(101) CuRb2SbSe4 surface (I-4) by r2SCAN → surface energy 0.22 J/m^2
Zr2InC MAX phase (P63/mmc), (10-10) surface by PBEsol → surface energy 1.88 J/m^2
(111) Bi2CuO10SbTe2 surface (P-1) by r2SCAN → surface energy 0.42 J/m^2
(100) Ca2In2O5 surface (Pnma) by r2SCAN → surface energy 1.37 J/m^2